First-principles data

Q: What does r2SCAN+rVV10 give for SnMgAg2Te4 (space group I-4) (elements: metals)?
A: The energy of the cheapest swap of two unlike atoms is 0.18 eV.

Q: What does r²SCAN give for CdCuSm (space group P-62m)?
A: The energy of the cheapest swap of two unlike atoms is 0.53 eV.

Task: estimate the r²SCAN result for wurtz-stannite ZnCu2SiS4.
Answer: energy of the cheapest swap of two unlike atoms 0.22 eV

Task: estimate the r²SCAN result for FePd6Au (space group Fm-3m) (elements: metals).
Answer: energy of the cheapest swap of two unlike atoms -0.85 eV